First-principles data

- Sr2Cu3O5 (Cmmm), +2% biaxial strain in the (010) plane: HSE06 volume 13.5 Å³ per atom